First-principles data

Calculations on ordered Ge₀.₅Sn₀.₅Pb₂C₂ (I4̄) with PBEsol yield a wavenumber of the lowest-lying optical phonon at the Brillouin zone centre (negative if imaginary) of 60.56 1/cm.
With PBEsol, we obtain for ordered Mg₀.₂₅Cd₀.₂₅Zn₀.₂₅Hg₀.₂₅S (Pmm2) a wavenumber of the lowest-lying optical phonon at the Brillouin zone centre (negative if imaginary) of 29.62 1/cm.
With SevenNet-l3i5 (machine-learned potential), we obtain for lithium zinc germanate (I4̄2m) a wavenumber of the lowest-lying optical phonon at the Brillouin zone centre (negative if imaginary) of 147.6 1/cm.
Calculations on C₂₃H₁₁F₅Se₂S₂ (P1̄) with rVV10 yield a wavenumber of the lowest-lying optical phonon at the Brillouin zone centre (negative if imaginary) of 37.39 1/cm.
Calculations on ordered In₀.₆Ga₀.₄Sb₀.₈As₀.₂ (I4̄m2) with PET-OMat-S (machine-learned potential) yield a wavenumber of the lowest-lying optical phonon at the Brillouin zone centre (negative if imaginary) of 34.83 1/cm.
Calculations on TaTi5Pt2 (P-4m2) with r²SCAN yield a wavenumber of the lowest-lying optical phonon at the Brillouin zone centre (negative if imaginary) of 112.9 1/cm.
With r²SCAN, we obtain for MgRuCo₂C (magnesium ruthenium cobalt carbide) (P4/mmm) a wavenumber of the lowest-lying optical phonon at the Brillouin zone centre (negative if imaginary) of 110.9 1/cm.
Calculations on Ta₂Ag₃ intermetallic (I4/mmm) with MACE-MPA-0 (machine-learned potential) yield a wavenumber of the lowest-lying optical phonon at the Brillouin zone centre (negative if imaginary) of 51.81 1/cm.
With PBEsol, we obtain for MgYIr₄ intermetallic (F4̄3m) a wavenumber of the lowest-lying optical phonon at the Brillouin zone centre (negative if imaginary) of 41.73 1/cm.
Calculations on WNi7 (P-6m2) with MACE-MPA-0 (machine-learned potential) yield a wavenumber of the lowest-lying optical phonon at the Brillouin zone centre (negative if imaginary) of 103.5 1/cm.
With PBEsol, we obtain for In5P3As2 (C2) a wavenumber of the lowest-lying optical phonon at the Brillouin zone centre (negative if imaginary) of 63.25 1/cm.
With PET-OMat-S (machine-learned potential), we obtain for HfV₃Mg₂C₂ (hafnium vanadium magnesium carbide) (P3m1) a wavenumber of the lowest-lying optical phonon at the Brillouin zone centre (negative if imaginary) of 44.04 1/cm.